Simulation summary

We ran rev-vdW-DF2//r2SCAN+rVV10 on the reaction O-ZrCl3* + H → O-ZrCl2* + HCl (ligand's removal by a hydrogen atom; following O-H* + ZrCl4 → O-ZrCl3* + HCl; the grafted Zr is bonded to one O and one OH of the surface) on (101)-oriented alpha-cristobalite SiO₂ with a silanol number of 4.9 OH/nm2 (all single silanols) (A_cell = 1.63 nm²) (remark: not checked against measurements; no other adsorption site was searched) and found that its E_ads before reaction (negative = bound) is -0.04 eV. When the reaction SbH3(g) → SbH2* + H* (dissociative adsorption) at the two atoms of one dimer (bare Ge and bare Ge) on otherwise H-covered Ge(001)-2×1 (2.56 nm² cell) is calculated with HSE06-D3(BJ)//r2SCAN+rVV10 (remark: not checked against measurements), the reactant adsorption energy (negative if bound) is -0.95 eV and the E_rxn (product vs. separated reactants) is -2.26 eV. When the etch step (*Si)SiCl3 + HF(g) → *SiH + SiCl3F(g) (HF breaking the last Si-Si back bond) on Si(111), with one H on each top Si atom (1.15 nm² cell) is calculated with RPBE//r2SCAN+rVV10 (remark: not checked against measurements), the reactant adsorption energy before reaction (negative means binding) is -0.01 eV, the overall reaction energy, separated reactants to separated products is -1.42 eV, the energy of the adsorbed product state with respect to the separated reactants is -1.37 eV and the E_des(product) is -0.05 eV. When the reaction Al(CH3)3(g) → Al(CH3)2* + CH3* (dissociative adsorption; Al(CH3)2 goes to the As atom and CH3 to the Ga atom) at two bonded surface atoms (bare Ga and bare As) on clean GaAs(110) (1.35 nm² cell) is calculated with ωB97M-V//r2SCAN+rVV10 (remark: not checked against measurements), the reactant adsorption energy (negative if bound) is -1.22 eV and the E_rxn (product vs. separated reactants) is -1.40 eV. When the etch step (*N)2(*NH)Si(CH3) + HF(g) → (*N)2SiF(CH3)···*NH2 (HF adding across the Si-N back bond (to *NH)) on (0001) surface of β-Si₃N₄ terminated by NH₂ (6.0 nm⁻²) and NH (6.0 nm⁻²) (A_cell = 1.50 nm²) is calculated with r2SCAN+rVV10 (remark: not checked against measurements), the E_ads of the reactant (negative if bound) is -0.79 eV, the energy of reaction (infinitely separated reactants to product) is 0.44 eV and the E(product) − E(separated reactants) at the best site found is 0.37 eV. When the etch step H2O2(g) → H2O (near the surface, with no covalent bond to it) + O (on its neighbour Si and the site's own Ge), with the surface's Si-Ge (the named bond) parted (the first reaction of H2O2 near the Ge-Si dimer bond of (*Ge)2(*SiH)GeH) on Si₀.₅Ge₀.₅(100) 2×1 with a single H bonded to each dimer atom (1.22 nm² slab cell) is calculated with rev-vdW-DF2//r2SCAN+rVV10 (remark: not checked against measurements; one random arrangement of the alloy), the reactant adsorption energy before reaction (negative means binding) is -0.22 eV and the product energy with respect to the separated reactants is -4.50 eV. When the etch step *HfBr2 + HBr(g) → *HfBr2-Br + H (on 1 O) (HBr splitting its H-Br bond; once the site has reacted with 2 HBr) on bare amorphous HfO2 (1.19 nm² cell) is calculated with r2SCAN+rVV10 (remark: not checked against measurements; one patch of a glass that a learned potential made), the reactant adsorption energy before reaction (negative means binding) is -0.55 eV. When the reaction O-MoF5* + H2O → O-MoF4(OH)* + HF (co-reactant's ligand exchange; following O-H* + MoF6 → O-MoF5* + HF; the grafted Mo is bonded to one O of the surface) on hydroxylated α-Al2O3(0001), with 15.3 bridging OH per nm² (1.37 nm² cell) is calculated with RPBE//r2SCAN+rVV10 (remark: not checked against measurements), the reactant adsorption energy (negative if bound) is -0.30 eV, the reaction energy at the most stable site found, from separated reactants to separated products is 0.23 eV and the pre-desorption reaction energy, from separated reactants to adsorbed products is -0.05 eV. We ran ωB97M-V//r2SCAN+rVV10 on the reaction CH3(g) + H* → CH4(g) (abstraction by a radical) at a surface Si atom on H-covered 4H-SiC(11-20) (1.07 nm² cell) (remark: not checked against measurements) and found that its reactant adsorption energy (negative if bound) is -0.16 eV, its reaction energy ΔE, separated reactants → separated products is -0.71 eV, its pre-desorption reaction energy, from separated reactants to adsorbed products is -0.86 eV and its energy required to desorb the gaseous product is 0.16 eV. When the etch step *NH + HF(g) → F (on 1 Ti) + *NH-H (HF splitting its H-F bond; once the site has reacted with 1 HF) on clean TiN(100) surface (1.16 nm² slab cell) is calculated with r2SCAN+rVV10 (remark: not checked against measurements), the reactant adsorption energy before reaction (negative means binding) is -1.23 eV and the product energy with respect to the separated reactants is -0.59 eV.